We ran r2SCAN+rVV10 on MnSbS2Br (C2/m) and found that its spin polarisation of the current along its most favourable direction is 0.0 %, its maximum altermagnetic spin splitting is 0.00 eV and its mean altermagnetic band splitting is 0.000 eV.
We ran HSE06 hybrid DFT on TlTe (P63/mmc) and found that its calculated min. direct gap is 1.37 eV.
We ran BEEF-vdW on NaNi2As2 (I4/mmm) and found that its mean atomic volume is 17.1 Å³/atom.
We ran DFT (PBEsol) on Fe5Si3C (P63/mcm) and found that its mean atomic volume is 10.2 Å³/atom.
When shandite-type Sn2Co3S2 is calculated with DFT (PBE), the formation enthalpy is -0.34 eV atom⁻¹.
We ran r2SCAN+U on Mn7O12 (C2/m) and found that its formation enthalpy is -1.86 eV atom⁻¹.
We ran r2SCAN meta-GGA on KNaMgO2 (C2/c) and found that its magnetic moment per atom is 0.00 μB/atom.
We ran r2SCAN meta-GGA on WOs2Ge (Fm-3m) and found that its formation enthalpy is 0.46 eV atom⁻¹.
When Ba3MnS5 (P63/m) is calculated with r2SCAN+rVV10, the site magnetic moment (max.) is 4.35 μ_B, the μ_0M is 0.00 T and the energy advantage of parallel spin alignment over the best alternative arrangement is -75 meV per magnetic atom.
When MoTaO4 (P2/c) is calculated with r2SCAN meta-GGA, the mass per unit volume is 8.08 g/cm3, the energy relative to the most stable decomposition products is 38 meV atom⁻¹ and the atomization energy per atom is 6.71 eV atom⁻¹.
When Fe2VB2 (Pmmn) is calculated with r2SCAN meta-GGA, the calculated band gap is 0.00 eV.
When Pt6Lu2B (P4/mmm) is calculated with r2SCAN meta-GGA, the formation enthalpy is -1.00 eV atom⁻¹.
We ran r2SCAN+U on VMnCs2F6 (Fm-3m) and found that its mean atomic volume is 15.9 Å³/atom.
We ran r2SCAN meta-GGA on GdLaN2 (R-3m) and found that its calculated min. direct gap is 0.20 eV.
When FeMn3Hf2 (P63/mmc) is calculated with r2SCAN meta-GGA, the mass per unit volume is 10.43 g/cm3, the atomization energy per atom is 4.65 eV atom⁻¹ and the DOS at the Fermi level is 0.688 per eV per atom.
When NiSc4Sb4 (Immm) is calculated with r2SCAN meta-GGA, the magnetic moment per atom is 0.00 μB/atom.